Calculated properties

According to optB86b-vdW on r2SCAN geometries, Ga diffusing by the vacancy mechanism in cubic ruthenium aluminide in Pm-3m (on Ru's site, paired with a vacancy of Ru) (remark: not checked against measurements; an upper bound; activation energies built on it missed their lab check) has an activation energy for migration in three dimensions of 2.37 eV and a peak energy of the highest impurity–vacancy exchange step, measured from the most strongly bound impurity–vacancy pair of 2.08 eV. At the DD-RSH-CAM level, Li on Ga's site in Ga3AlP4 in P-43m (an ordered alloy) (remark: a charge may not be stable; a further charge may be stable) shows a highest stable charge state of 0.00 e. According to PBEsol, the band of the B-O stretch of OH bonded to B and Hf (mixed with the Si-O stretch of O bonded to B and Si; one mode per cell) at the reacting site after the step B-O-H* + HfCl4 → B-O-HfCl3* + HCl (earlier: BCl3 binds at O-H and loses Cl as HCl, then H2O replaces the grafted group's Cl with OH, releasing HCl (twice)) on alpha-cristobalite SiO2 (101) surface carrying 4.9 × 10¹⁴ single silanols/cm² (1.6 nm² cell) (remark: not checked against measurements; the product may have lower forms; rough, from few k-points) has a sum of the two in-plane components of the infrared intensity per cell of 59 km/mol. At the RPBE//r2SCAN+rVV10 level, the reaction W(CO)6 → W(CO)5* + CO* (dissociative adsorption) on bare Re(0001) surface (1.05 nm² cell) (remark: r2SCAN+rVV10 missed its lab check on barriers; a barrierless path may exist; a higher saddle may lie on the way; a lower path may exist; the saddle may be that of another motion) shows an energy barrier measured from the adsorbed state of 0.23 eV, an apparent barrier referenced to separated reactants of -0.39 eV, a reverse barrier of 0.27 eV and an overall reaction barrier, maximum energy rise from any state to a subsequent state of 1.09 eV. At the r2SCAN ΔSCF on HSE06 geometries level, a Zn atom (bonded to 2 O at 1.96 to 2.06 Å and 1 Hf at 3.06 Å; 1.5 Å from the defect's centre; 1.0 Å into the amorphous In3GaZn2O8 from the interface) at an O vacancy (charge 0; 0.1 Å into the amorphous HfO2 from the interface) in a stack of all-amorphous HfO2-on-In3GaZn2O8 stack (remark: atoms' shifts narrowly missed their lab check; one small model of the interface) shows a Zn 2p binding energy shift with respect to the same atom without the defect of -0.29 eV. At the DD-r2SCAN level, C on O's site next to N on O's site in HfO2 in Pca21 (in its lowest form at each charge) (remark: not checked against measurements) shows a relaxation volume ΔV_rel of the 0 charge state of 3.0 Å³. According to r2SCAN with semicore states, an O atom (bonded to 1 Ga and 3 Zn at 1.87 to 2.06 Å) (the higher in coupling of 2 such) in amorphous Ga-Zn oxide (Ga:Zn = 1:2) (defect-free, quenched sample 6) (remark: such values missed their lab check; a learned potential made the glass) has a C_Q(¹⁷O) of 3.09 MHz. At the HSE06 on r2SCAN+rVV10 geometries level, NaCl-type GaN with 12.5% Li and 25% Si substitution on the cation sublattice (stress-free, one quasi-random Ga30Si12Li6N48 cell) (remark: the same calculation in r2SCAN+rVV10 missed its lab check) shows a relative energy (wurtzite phase = 0) of 711.0 meV per formula unit. At the r2SCAN level, a Ga atom (bonded to 5 O; 3.53 Å from the defect) at an O vacancy with one H 4.1 Å away (charge -1; as H on metal; the missing O was bonded to 2 Ga and 1 Zn; the metals nearest to the vacant site are In at 2.0 Å, In at 2.1 Å, In at 2.4 Å, Ga at 2.8 Å and Ga at 3.5 Å) in amorphous InGaZnO4 (remark: such values missed their lab check; a learned potential made the glass; it may ionize in a larger cell; metals trap two of the electrons, and in HSE06 such forms are almost never as stable as charge +1) shows a ⁷¹Ga quadrupolar coupling constant C_Q of 29.8 MHz and an asymmetry parameter η of the electric field gradient tensor of 0.30. At the harmonic transition-state theory on r2SCAN+rVV10//rev-vdW-DF2 level, the reaction Ni(CH3NC(CH3)NCH2)(Me-amd)* → Ni(Me-amd)* + CH3NC(CH3)NCH2* on Ni(111) (Me-amd: N,N'-dimethylacetamidinate) (remark: the same calculation in rev-vdW-DF2 missed its lab check on barriers; the barrier may be too low, as DFT didn't follow the whole path; DFT didn't follow the whole path) shows a log10 k_f(200 °C) in s⁻¹ of 7.0, a log10 k_f(300 °C) in s⁻¹ of 8.5, a log10 k_f(400 °C) in s⁻¹ of 9.5 and a log10 k_b (s⁻¹ per site, unit coverages) at 300 °C of 6.2. At the DD-PBE0 on HSE06 geometries level, the P_{Si}–Vac_{C} pair in 3C-silicon carbide (3C polytype, charge 0, spin 1/2, about Cs symmetry, nucleus: Si with 4 C at 1.87 to 1.89 Å, 3.03 Å from the atom with the most spin) (remark: the isotropic part lacks core polarization) shows an A_iso(²⁹Si) of -18.0 MHz and an axial component b of the ²⁹Si hyperfine tensor (A∥ = a + 2b) of -2.69 MHz. At the HSE06 on r2SCAN+rVV10 geometries level, a parallel bilayer of GaSe-type AlSe on HfSe2 in AbC AbbA stacking (sites lettered from the bottom, anions in capitals, strained to a common lattice) (remark: not checked against measurements) shows a valence band maximum at the Γ point with respect to the top-surface vacuum level of -6.043 eV, a contribution of layer 1 from the bottom to the valence band maximum of 100 %, a contribution of layer 2 from the bottom to the valence band maximum of 0.00 %, a conduction band minimum at M relative to the top vacuum level of -4.777 eV, a wavefunction weight on layer 1 from the bottom at the conduction band edge E_c of 100 % and a wavefunction weight on layer 2 from the bottom at the conduction band edge E_c of 0.00 %. At the r2SCAN level, an O atom (bonded to 3 Ga; 2.72 Å from the defect) at an O vacancy holding one H (charge +1; as H on metal; the missing O was bonded to 1 In and 2 Ga; nearest metals Ga at 1.7 Å, In at 2.2 Å, Ga at 2.8 Å, Ga at 3.0 Å and Ga at 3.3 Å) in amorphous ternary oxide containing indium and gallium in a mole ratio of 1 to 5 (remark: such values missed their lab check; a learned potential made the glass; includes a lasting rearrangement of the glass) shows a C_Q(¹⁷O) of 5.40 MHz and an asymmetry parameter η of the electric field gradient tensor of 0.66. At the HSE06 on r2SCAN geometries level, an O atom (bonded to 3 In; 2.93 Å from the defect) at interstitial H (charge +1; as a hydroxyl; nearest metals Zn at 2.5 Å, In at 2.6 Å, In at 2.6 Å, In at 2.7 Å and In at 3.1 Å) in amorphous ternary oxide containing indium and zinc in a mole ratio of 1 to 1 (remark: such values missed their lab check; a learned potential made the glass; includes a lasting rearrangement of the glass) shows a C_Q(¹⁷O) of 5.88 MHz. According to LDA on r2SCAN+rVV10 geometries, a vacuum-separated ZrO2 (111) slab containing 6 cation planes and constructed from the non-centrosymmetric orthorhombic structure (space group Pca2_1) (polar axis c, 1×2 cell, with 2 × (OH⁻ added on the positive face and H⁺ added on the negative face), doped with 2 Y for Zr and 1 O vacancy per 92 Å² cell, dopants in the outermost cation layer at the polarization's negative face) (remark: not checked against measurements; includes a lasting rearrangement of the host; sensitive to the arrangement of H) has a doping-induced change in the vacuum level difference (positive polar surface minus negative polar surface) of 0.40 eV. At the HISS level, the B_{Ge}–N_{Ge} pair in diamond-cubic germanium in Fd-3m (net spin 2 μB at charge -2 and 1 μB at charge -3) (remark: one charge is never the lowest (negative U); the spin is unsure; it has rearranged away from the named sites; the pair isn't bound at some charges) shows a mass-weighted structural difference ΔQ = (Σ m_i ΔR_i²)^½ between charge states -2 and -3 of 2.46 amu^½ Å and a ΔR_max between charge states -2 and -3 of 0.32 Å. At the LC-ωPBE-D3(BJ)/SMD//B3LYP-D4 with no outer waters level, the aqueous conversion of [Ge(C2H5NO2)(OH)(H2O)]⁺ (trigonal pyramidal, singlet, ligand bound by 1 carboxyl O, protonated at amine N) to [Ge(C2H4NO2)(H2O)]⁺ (trigonal pyramidal, singlet, ligand bound by 1 amine N and 1 carboxyl O) (balanced by liquid water; ligand, in any protonation state: glycinate) (remark: not checked against measurements) shows a ΔG⦵ at 25 °C of 1.2 kJ/mol. At the rev-vdW-DF2 level, an ordered monolayer of the phosphonic acid C6H2F5O3P (R-PO(OH)2 → RPO3H* + ½ H2, R = pentafluorophenyl) on bare Au(111) (remark: this kind of calculation missed its lab check; without the herringbone reconstruction) shows a packing density with the lowest energy per molecule among 2.75, 3.43 and 3.92 of 3.92 molecules/nm². At the RPBE//rev-vdW-DF2 level, CH2C(O)CHC(ads) → CH2CCHC(ads) + O(ads) on Al-terminated Ni2Al3(10-11) (remark: not checked against measurements) shows an energy of reaction with all species adsorbed separately of -0.61 eV. According to r2SCAN, the 102 O atoms in amorphous Ga-Zn oxide (Ga:Zn = 5:1) (defect-free, quenched sample 3) (remark: not checked against measurements; a learned potential made the glass) has an atom-to-atom spread (1σ) of the initial-state O 1s shift of 0.39 eV, a lowest initial-state O 1s core-level shift (CLS) with respect to the mean binding energy of -0.99 eV and a maximum ΔE_B(O 1s) (initial-state, relative to the atoms' mean) of 0.97 eV. At the LAK on r2SCAN geometries level, molybdenum-doped rutile GeO2 (P42/mnm), 4.17% Ge-site substitution, 1.5×10²¹ cm⁻³ (periodic array of neutral dopants, at the undoped r2SCAN lattice, no spin-orbit coupling) (remark: not checked against measurements) shows a calculated mean energy of the third-lowest majority-spin Mo d level in the gap (above the valence band edge) of 2.83 eV, a calculated bottom of the third-lowest majority-spin Mo d level in the gap (above the valence band edge) of 2.81 eV, a calculated top of the third-lowest majority-spin Mo d level in the gap (above the valence band edge) of 2.85 eV, a filling of the third-lowest majority-spin Mo d level in the gap of 0.0 % and a share on Mo of the third-lowest majority-spin Mo d level in the gap of 77 %. According to RPBE on rescaled r2SCAN geometries, a free-standing (100) nanofilm (thickness 0.84 nm) of orthorhombic AlCu3 in Pmmn (with the a axis shorter than b, 4 atomic layers, 300 K, current along [001]) (remark: not checked against measurements) has a ballistic conductance divided by width (G_b/W) of 9.56 G₀/nm, a Sharvin conductance per unit area of 0.865 ×10¹⁵ S/m², a ballistic conductance per unit area relative to bulk of 0.924 and a conductivity normalised by its bulk value at the same constant τ of 0.871. At the LAK on r2SCAN geometries level, a Zn atom (with a share of the trapped electrons; neighbours O at 1.98, 2.00 and 2.18 Å; nearest metal Zn at 2.46 Å; 1.67 Å from the defect) at an O vacancy (charge 0; the missing O was bonded to 4 Zn; nearest metals Zn at 1.7 Å, Zn at 1.7 Å, Zn at 1.8 Å, Zn at 2.4 Å and Zn at 3.2 Å) in amorphous ternary oxide containing indium and zinc in a mole ratio of 1 to 5 (remark: such values missed their lab check; a learned potential made the glass) shows a nuclear quadrupole coupling constant C_Q of ⁶⁷Zn of 20.0 MHz and an asymmetry parameter η of the electric field gradient tensor of 0.46. According to DD-RSH-CAM, the point defect Cu_{Ga} in cubic ordered Ga0.25Al0.75P in P-43m (an ordered alloy) has a distance between Cu and its nearest neighbor P in the 0 charge state of 2.34 Å, a Cu off-site displacement, q = 0 of 0.17 Å, a distance between Cu and its nearest neighbor P in the -1 charge state of 2.38 Å, a Cu off-site displacement, q = -1 of 0.00 Å, a distance between Cu and its nearest neighbor P in the -2 charge state of 2.34 Å and a Cu off-site displacement, q = -2 of 0.01 Å.